| Compound | Space group | System | Method | Remark | Result |
|---|---|---|---|---|---|
| clean (0001) facet of α-phase Al₂O₃ | - | ordered monolayer of the carboxylic acid C7H5F9O2 (R-COOH → RCOO* + H*, R = 1H,1H,2H,2H-perfluorohexyl, H* on a surface anion), coverage 3.41 molecules nm⁻², 2 per surface cell | BEEF-vdW on rev-vdW-DF2 geometries | this kind of calculation missed its lab check; such changes were mostly too negative | work function change upon coating (vacuum level shift, no band bending) 0.98 eV |
| hydroxylated monoclinic ZrO₂(1̄11) with 4.5 bridging OH per nm² | - | ordered monolayer of the silanetriol C4H12O3Si (O-H* + R-Si(OH)3 → O-Si(OH)2R* + H2O, R = butyl), coverage 2.25 molecules nm⁻², 1 per surface cell | r2SCAN+rVV10 on rev-vdW-DF2 geometries | this kind of calculation missed its lab check; such changes were mostly too negative; the silanes aren't cross-linked; protons moved, so the layer isn't quite the equation's product; includes a rearrangement of the surface | work function change upon coating (vacuum level shift, no band bending) -0.65 eV |
| polar orthorhombic (Pca21) Hf0.5Zr0.5O2 | - | (011) film at -2% biaxial strain, one quasi-random Hf16Zr16O64 cell, uniform polarization reversal through the tetragonal structure | DFT-PBEsol | the same calculation in r2SCAN+rVV10 missed its lab check; real films switch at far lower fields | intrinsic coercive field from the maximum slope of the switching path, forward 13.0 MV/cm; backward-switching intrinsic Ec, from the steepest gradient of the energy–polarization path 13.5 MV/cm |
| the first transition state in the aqueous oxidation of the Si-H bond of SiH(SiH3)2-H (a cluster model of silicon) by HO2⁻ | - | 6 further explicit waters, etchant at 1 mol/L, multistep oxidation; at this point: Si-O forms | ωB97M-V/SMD//B3LYP-D4 | - | bond order (Wiberg) of the Si–H linkage to the departing fragment 0.94; IAO net charge q(Si) of the central atom 0.28 e; IAO charge on the leaving H -0.14 e; Wiberg index of the developing Si···O bond 0.15 |
| tetragonal SrTiO3 | I4/mcm | Mg on Ti's site next to a vacancy of O, charge +1, spin 1/2, on the O site with 4 Sr and 2 Ti at a mean 2.49 Å, about C1 symmetry, nucleus: O with 2 Ti at 1.90 to 2.05 Å and 2 Sr at 2.62 to 2.68 Å, 2.85 Å from the atom with the most spin | r2SCAN on HSE06 geometries | this charge is never the stable one; some of the distortion may be the host's own | ¹⁷O CQ -1.27 MHz; net spin within the atom's Voronoi cell 0.042 electrons |
| freestanding 1L h-BN | - | one impact of a neutral 15 eV Ar atom, incident along the normal, aimed at a point 0.1 Å from the middle of the widest gap between the top atoms, on a line that passes 1.35 Å from N at the top and 1.38 Å from B at the top, slab at 0 K, at the moment of the greatest force on the projectile | DFT (r2SCAN) | not checked against measurements; one trajectory, not a mean | potential energy relative to the slab at rest and the projectile at infinity 8.90 eV |
| (110) face of bare copper | - | ordered monolayer of the thiol C18H38S (R-SH → RS* + ½ H2, R = octadecyl), coverage 4.46 molecules nm⁻², 2 per surface cell | rev-vdW-DF2 | not checked against measurements; without the metal adatoms that real thiolates bind; a thicker slab binds a little more weakly | ΔE_rxn per molecule (vs uncoated surface + gas, negative if favourable) -2.93 eV; area-normalized reaction energy with respect to the uncoated substrate and the vapor (negative values favorable) -13.1 eV/nm² |
| amorphous In-Ga-Zn oxide (In:Ga:Zn = 2:3:1) | - | O atom (neighbours Ga at 1.83 Å (which has 4 O), In at 2.11 Å (6 O), In at 2.19 Å (6 O)), defect-free, quenched sample 3, 1 eV broadening, energy scale calibrated to ZnO's measured peak | r2SCAN with half a core hole | such values missed their lab check; a learned potential made the glass | rising-edge energy at 0.25 Mb in the O K-edge absorption spectrum 531.69 eV; centre of gravity of the oxygen K-edge X-ray absorption spectrum over 528–548 eV 538.77 eV; photon energy of the 1st of 3 absorption maxima at the oxygen K edge 533.7 eV; O K-edge XAS peak position (peak 2 of 3) 538.4 eV; photon energy at the 3rd of 3 O K-edge absorption maxima 542.8 eV |
| H-elimination step cyclo[C(CHO)CHCHCHCH]* → cyclo[C(CO)CHCHCHCH]* + H* on an Pt(111) slab | - | - | r2SCAN+rVV10//rev-vdW-DF2 | the same calculation in rev-vdW-DF2 missed its lab check | forward activation barrier from the adsorbed reactant 0.57 eV |
| bare Si₀.₅Ge₀.₅(100) slab with surface dimers buckled in a p(2 × 2) pattern | - | Hf atom (bonded to 4 N, and to 2 Ge of the surface) of intact adsorbed Hf(NMe2)4, coverage = 0.82/nm2 | r2SCAN ΔSCF on r2SCAN+rVV10 geometries | not checked against measurements; one random arrangement of the alloy; a bond of the surface opens; less sure, as electrons probably drifted into a level that the hole pulls down; less sure for a transition metal in a compound | ΔBE(Hf 4f7/2) vs. Hf bound to 4 N in Hf(NMe2)4(g) 0.65 eV; ΔBE_FS of Hf 4f7/2 relative to Hf bonded to 4 N in gaseous Hf(NMe2)4 -2.08 eV |
| an extra Mg atom in amorphous TaN | - | relaxed from the largest voids, mean over sites | DFT (r2SCAN) | this method missed its lab check; a learned potential made the glass; an estimate, as the glass settled further at some sites; some hops end in hardly any well; single hops understate the barrier to diffusion | solution energy at the saddle point of the lowest-barrier hop, relative to bulk Mg 2.20 eV |
| C | Fd-3m | Li on C's site, net spin 3 μB at charge 0 and 2 μB at charge -1 | DFT (r2SCAN) | the spin is unsure; such energies were too low in their lab check | vertical PL energy, conduction band electron captured by the defect at q = 0 2.33 eV; vertical photoionisation energy for electron release from charge state -1 2.64 eV; vertical emission energy for recombination of a valence band hole with the defect in charge state -1 1.71 eV; E_opt (vertical), hole photoionization to the valence band from charge 0 2.02 eV |